Computed values

When hexagonal CdZnSSe (P6₃mc, No. 186) is calculated with DFT-PBEsol, the E_f is -0.66 eV atom⁻¹. We ran PET-OMat-S+D3(BJ) (machine-learned potential) on 1T-hafnium(IV) sulfide (P-3m1, No. 164) (+0.75% uniaxial strain along [11-20]) and found that its V/N is 21.6 Å³ per atom. We ran EAM (force field) on tetragonal Ta₄NiCo (I422, No. 97) (+1% uniaxial strain along [001]) and found that its lowest q = 0 optical phonon frequency ν_opt (minus sign if imaginary) is 69.88 1/cm. When rhombohedral gallium(III) antimonide (R-3m, No. 166) (+1% uniaxial strain along [0001]) is calculated with PET-MAD-S 1.6 (machine-learned potential), the E_strain is 0.755 meV per atom and the σ (uniaxial, tension positive) is 0.848 GPa. When orthorhombic Ta₂TiMo₉ (Immm, No. 71) is calculated with DFT (r2SCAN), the mean bond length at the Ti site for 8-fold coordination is 2.740 angstrom. When beta-tellurium(VI) oxide (+1.2% biaxial strain in the (0001) plane) is calculated with DFT-PBEsol, the computed minimum direct band gap is 1.238 eV. We ran DFT (r2SCAN) on monoclinic LaLuNb₂O₈ (Cm, No. 8) and found that its lowest q = 0 optical phonon frequency ν_opt (minus sign if imaginary) is 53.99 1/cm, its relative permittivity εr (electronic contribution, averaged over directions) is 4.838 and its mean long-wavelength refractive index is 2.200. When tetragonal gallium mononitride (P4₂/mnm, No. 136) is calculated with r²SCANh, the computed minimum direct band gap is 3.047 eV. When GaN (hexagonal, P63mc) is measured, the band gap is 3.4 eV.